Calculated properties

Crystal	Symmetry	Case	Functional	Remark	Result
NO on Si(111) whose top Si atoms each carry one Cl	-	coverage 0.87 per nm², reacted: its N on 2 Si, its O on 1 Si, inserted into a surface bond, and in the surface 1 Si-Si bond opened	RPBE-D3//r2SCAN+rVV10	not checked against measurements; other products may be lower	ΔE_ads, reactive, from the gas phase (exothermic < 0) 0.49 eV
sinoite (disilicon dinitride oxide)	-	N antisite on the O site (N_O), defect charge 0, Cs point symmetry	HSE06 at r2SCAN's lattice	-	average distance between the defect N atom and 2 neighboring Si atoms 1.694 Å
N2O* → NO* + N* on Ru(0001) at a p-cymene precoverage of 0.6 nm⁻²	-	1.59 nm² cell, cymene: p-cymene	optB88-vdW//rev-vdW-DF2	the same calculation in rev-vdW-DF2 missed its lab check on clean surfaces' barriers; any barrier to entering the layer is left out	ETS − E(gas-phase reactant) -1.23 eV
La/P co-substituted rutile TiO2 (1 La and 1 P per 16 f.u., each replacing one Ti)	-	stress-free P1 cell, most stable atomic arrangement found, axes from the ideal rutile unit cell (a ≤ b)	LDA	the same calculation in r2SCAN+rVV10 missed its lab check; the rutile cell is partly reconstructed; the rutile cell can't hold a distortion that may lower it; the cell is polar, so this may be a frozen ferroelectric's response; undoped rutile TiO2 comes out much too soft	polar soft-mode frequency ωSM along a 49 cm⁻¹; polar soft-mode frequency ωSM along b 49 cm⁻¹; soft-mode frequency (E ∥ c) 82 cm⁻¹; soft-mode fraction of the ionic dielectric tensor component ε_ion,aa 0.11; soft-mode fraction of the ionic dielectric tensor component ε_ion,bb 0.14; fraction of the c-axis ionic permittivity due to the soft mode 0.22
HfO2	Pca21	Ti on Hf's site next to interstitial H, charge -2, spin 1/2, about C1 symmetry, nucleus: O with 1 Ti at 2.12 Å and 3 Hf at 2.13 to 2.23 Å, 2.12 Å from the atom with the most spin	r2SCAN on HSE06 geometries	the electron may be partly the host's own; in a test radical the isotropic part was over 25% off the all-electron value	a_iso(¹⁷O) 0.96 MHz; axial component of the ¹⁷O hyperfine tensor, (A∥ − A_iso)/2 -1.92 MHz
beta-silicon nitride	-	Pt interstitial (Pt_i), neutral charge state, defect density 1×10²⁰ cm⁻³	r2SCAN + T-matrix and Boltzmann transport	this method missed its lab check; the change in the bonds probably reaches beyond the atoms calculated; this method makes the pure crystal's conductivity far too high	mean inverse phonon lifetime at 2 THz from defect-induced force-constant changes alone 0.21 ns⁻¹; mean inverse phonon lifetime at 3 THz from defect-induced force-constant changes alone 3.3 ns⁻¹; mean inverse phonon lifetime at 4 THz from defect-induced force-constant changes alone 8.1 ns⁻¹; mean inverse phonon lifetime at 6 THz from defect-induced force-constant changes alone 90 ns⁻¹; mean inverse phonon lifetime at 8 THz from defect-induced force-constant changes alone 80 ns⁻¹; mean inverse phonon lifetime at 12 THz from defect-induced force-constant changes alone 96 ns⁻¹
an O vacancy in amorphous In-Zn oxide (In:Zn = 1:1)	-	mean over 3 sites with 3 In + 1 Zn around the O site	HSE06	a learned potential made the glass; not checked against measurements; the RPA puts such levels lower in energy; leaves out sites that trap nothing; some of its traps are shallow in r2SCAN, and may ionise in a larger cell	trap depth Ec − Et (2+/0) -0.27 eV
cubic trinickel silicide (Ni3Si)	Pm-3m, No. 221	substitutional Na on the Si site (Na_Si), chemical potentials bounded by the elemental phases or spontaneous vacancy formation, competing compounds not considered	optB86b-vdW on r2SCAN geometries	not checked against measurements	dissolution energy of Na from bulk Na (Ni-rich) 2.09 eV; dissolution energy of Na from bulk Na (Si-rich) 3.90 eV
polar orthorhombic (Pca21) ZrO2 with Nd on 6.25% of the cation sites and compensating vacancies on 1.56% of the O sites	-	clamped to the polar phase's (111) plane at -2% biaxial strain, in its own lowest orientation, one quasi-random Zr30Nd2O63 cell	r2SCAN+rVV10	-	Bader charge of Nd (average) 2.21 e; Bader charge of Zr (average) 2.68 e; Bader charge of O (average) -1.35 e
Pbcn ZrO2 (011) slab in vacuum (12 cation layers)	-	indices defined for lattice constants 5.0, 5.6, 5.2 Å, nothing adsorbed	r2SCAN+rVV10	not checked against measurements; the Pbcn crystal isn't quite a minimum; it may have no barrier to the lower form; only metastable; the k-mesh can miss a band edge	ionisation energy (mean of both faces) 6.71 eV; χ (mean of both faces) 2.04 eV
Cu	Fm-3m	free-standing 1.14 nm thick (110) film, 9 atomic layers, with 5.5 N atoms/nm² adsorbed in an ordered layer on the top face	RPBE on rescaled r2SCAN geometries	-	electronic density of states D(EF) per atom of the conducting material 0.404 states/(eV atom)
fluorinated monoclinic HfO2(-111), with 18.3 F per nm²	-	reaction Hf(NMe2)* + F* + Ga(NMe2)3(g) → Hf(NMe2)2* + GaF(NMe2)2(g) at a top Hf atom (originally bonded to 6 F; already out on the surface, 6.3 Å from its lattice site), in a rebuilt form of the surface, 1.31 nm² cell	RPBE//r2SCAN+rVV10	not checked against measurements; includes a rearrangement of the surface; the surface has many rebuilt forms, and lower ones may exist; the surface is metastable, as it has a lower form	ΔE of ligand uptake 0.52 eV
beta-gallia	-	substitutional Fe on the Ga site next to substitutional Ge on the Ga site (Fe_Ga–Ge_Ga), charge +1, spin 5/2, on the Ga site with 4 O at a mean 1.84 Å and the Ga site with 6 O at a mean 2.00 Å, about C1 symmetry, nucleus: Ge with 4 O at 1.75 to 1.77 Å, part of the defect, 3.51 Å from the atom with the most spin	r2SCAN on HSE06 geometries	-	N↑ − N↓ in the atom's Voronoi cell 0.003 electrons
gas-phase dissociative electron attachment e⁻ + Hf(OMe)3(OSiMe3) → Hf(OMe)2(OSiMe3)⁻ + OCH3	-	-	PBE0-D3(BJ)//ωB97X-D3(BJ)	not checked against measurements	0 K thermochemical threshold energy 4.56 eV
clean anatase TiO2(101)	-	I atom (in H2ISi; bonded to Si, and to Ti of the surface) of reacted SiH2I2 (split into H2ISi (on O and Ti) and I (on Ti)), 0.86 nm⁻² coverage	r2SCAN on r2SCAN+rVV10 geometries	other products may be lower	initial-state Bader charge of I (no core hole) -0.54 e; q_Bader(I) with the core hole (hole charge included) 0.13 e; ΔN_Bader of the adsorbate (core-hole state minus ground state, overestimates charge transfer) 0.19
Co(iPr-dad)2 adsorbed on Si-terminated CoSi2(111) precovered with 16.1 Si per nm²	-	1.49 nm² cell, iPr-dad: 1,4-diisopropyl-1,4-diazabutadiene	RPBE//rev-vdW-DF2	the same calculation in rev-vdW-DF2 missed its lab check on clean surfaces	energy of adsorption (negative = exothermic) 0.40 eV
the gas-phase ion-pair formation e⁻ + Si(OMe)3(acac) → Si(OMe)3⁺ + acac⁻ + e⁻	-	acac: acetylacetonato	ωB97M-V//ωB97X-D3(BJ)	not checked against measurements	0 K thermochemical threshold energy 7.74 eV
gallium(III) arsenide (GaAs)	-	substitutional Hf on the Ga site (Hf_Ga), electrically neutral, paramagnetic with 1 unpaired e⁻	HSE06 (partly with r2SCAN force constants) + T-matrix	not checked against measurements; leaves out scattering by the defect's spin or reorientation; from a small supercell, whose images affect the defect strongly; the force constants are rough	lowest phonon scattering resonance frequency (sharp or broad) from phase-shift analysis 1.5 THz
cubic scandium trialuminide (Al3Sc)	Pm-3m, No. 221	Ge solute atom at an Al lattice site, coherent TB on (111),, reflection twin boundary, value at this site minus that at its bulk site	PBEsol on rescaled r2SCAN geometries (VASP)	not checked against measurements	E_site at d = 0.0 Å from the fault center (neighbors: 8 Al, 4 Sc) -0.078 eV; E_site at d = 2.3 Å from the fault center (neighbors: 8 Al, 4 Sc) 0.030 eV
SiH2I2 adsorbed on Si-terminated Mo5Si3(110)	-	-	rev-vdW-DF2	this method missed its lab check on binding energies; some starts fell apart, so it may be short-lived	harmonic-oscillator adsorption free energy at 10 Pa, 200 °C -0.70 eV; harmonic-oscillator adsorption free energy at 10 Pa, 300 °C -0.43 eV; harmonic-oscillator adsorption free energy at 10 Pa, 400 °C -0.16 eV
amorphous In-Ga-Zn oxide (In:Ga:Zn = 3:2:1)	-	O atom (bonded to 1 In and 2 Ga at 1.88 to 2.10 Å), defect-free, quenched sample 8	HSE06 on r2SCAN geometries	such values missed their lab check; a learned potential made the glass	NQCC C_Q for ¹⁷O 4.27 MHz
reaction Mo(N(CH3)2)4* + O* → Mo(CH3NCH2)(N(CH3)2)3* + OH* on Mo(321) precovered with 10.8 O per nm²	-	supercell area of 1.67 nm²	rev-vdW-DF2	this method missed its lab check on clean surfaces' barriers; the layer rearranges into a higher form than its reference, and a lower one may exist	activation barrier with respect to the separately adsorbed reactants 1.24 eV
adsorbate-free cubic-phase TaN(100) with structural distortion	-	C atom (bonded to N and 3 C; one of 2 alike) of intact adsorbed W(NtBu)2(NMe2)2, 0.65 nm⁻² coverage	r2SCAN on r2SCAN+rVV10 geometries	the thin slab distorts; the surface is metastable, as it has a lower form; at best metastable, as a reacted form is lower; a bond of the surface opens; the hole is probably overscreened in this small cell; a charge-transfer final state, so the main line may lie higher	q_Bader(C) with the core hole (hole charge included) -0.60 e; ΔN_Bader of the adsorbate (core-hole state minus ground state, overestimates charge transfer) 0.71
an extra Y atom in amorphous HfO2	-	Fermi level at mid-gap	HSE06 on r2SCAN geometries	not checked against measurements; a learned potential made the glass	most stable charge state 3 e
amorphous InGaZnO4	-	reaction Ga-O + NH3 → Ga-NH2 + H-O of one molecule with one Ga-O bond, at one 1.84 Å bond picked as typical, with the attacked Ga bonded to 4 O, and the leaving O to 2 Ga and 1 Zn at angles of 115° and 122° to the bond	transition-state theory on r2SCAN+rVV10	not checked against measurements; a learned potential made the glass; other bonds change too; the search is unsure in glasses with a metal; the attacked bond doesn't fully break; includes a lasting rearrangement of the glass; no tunnelling or back reaction	decadic logarithm of the rate in s⁻¹, normalised per bond, with the dissolved molecules in equilibrium with 1 bar of gas at 400 °C -10.5; decadic logarithm of the rate in s⁻¹, normalised per bond, with the dissolved molecules in equilibrium with 1 bar of gas at 900 °C -4.1
InAs	F-43m	in shear on (111) along [1-10], other stresses relaxed	r²SCAN	-	change in volume when sheared to 21% strain -1.4 %; change in volume when sheared to 24.5% strain -2.0 %; change in volume when sheared to 28% strain -2.7 %; change in volume when sheared to 31.5% strain -3.5 %; change in volume when sheared to 35% strain -4.6 %; change in volume when sheared to 38.5% strain -5.8 %
bixbyite indium sesquioxide	-	substitutional Sc on the In site (Sc_In), 1 × 10²⁰ cm⁻³ defects in the +2 charge state on C2 indium sites, relaxation time approximation at 300 K, excluding phonon scattering by free carriers	HSE06 (partly with r2SCAN force constants) + T-matrix and Boltzmann transport	the same calculation in r2SCAN missed its lab check on dopants that give free carriers; the defect's scattering is probably a little low	phonon frequency at 50% cumulative lattice thermal conductivity 1.4 THz; MFP below which phonons contribute 50% of the lattice thermal conductivity 120 nm
4H-SiC	P63mc	S on C's site next to a vacancy of C, 4H polytype, charge +1, spin 1/2, on the hexagonal site of C and the quasi-cubic site of C, about Cs symmetry, nucleus: C with 4 Si at 1.87 to 1.90 Å, 1.88 Å from the atom with the most spin, mean of 2 alike	r2SCAN on HSE06 geometries	-	N↑ − N↓ in the atom's Voronoi cell 0.070 electrons
orthorhombic platinum silicide (PtSi)	Pnma, No. 62	MnP-type, b < a < c, uniaxial tension along [100], all other stress components relaxed	r²SCAN	in r2SCAN the structure is unstable, or nearly so, even before it's strained	min. Pt-Pt distance at max. stress (neighbors defined at zero strain) 2.89 Å; d_max(Pt–Pt) at peak stress over the neighbour pairs of the undeformed lattice 3.22 Å; d_min(Pt–Si) at peak stress (neighbor pairs of the unstrained lattice) 2.38 Å; max. Pt-Si interatomic distance at max. stress (zero-strain neighbor list) 2.95 Å; min. Si-Si distance at max. stress (neighbors defined at zero strain) 2.88 Å; d_max(Si–Si) at peak stress over the neighbour pairs of the undeformed lattice 2.88 Å
amorphous In-Zn-O with In:Zn = 2:1	-	O atom (bonded to 2 In and 1 Zn; 3.24 Å from the defect) at two interstitial H from a split H2 (charge 0; as one H on metal and a hydroxyl; the metals nearest to either H are Zn at 1.8 Å, In at 2.0 Å, Zn at 2.5 Å, In at 2.6 Å and In at 2.6 Å)	r²SCAN	not checked against measurements; a learned potential made the glass; with the core hole its sign may differ	initial-state ΔBE(O 1s) vs. the O mean in the defect-free film -0.41 eV; O 1s binding energy shift in the initial-state approximation, relative to the same atom without the defect 0.05 eV
gaseous RuH(cymene)(SH)	-	cymene: p-cymene	ωB97X-D3(BJ)	-	electric dipole moment 4.70 D
near-interface V_As in a pseudomorphic Al0.25Ga0.75As/GaAs(001) heterostructure	-	6.4 Å inside the GaAs layer from interface no. 1, 4-fold Ga coordination	HSE06	one site in one model; the defect moves or rebonds away from this site; not converged with the cell's size; this method missed its lab check	Et − Ev (-1/-3), GaAs 0.95 eV; Ec − E(-1/-3), GaAs 0.30 eV; Et − Ev (-1/-3), Al0.25Ga0.75As 1.09 eV; Ec − E(-1/-3), Al0.25Ga0.75As 0.48 eV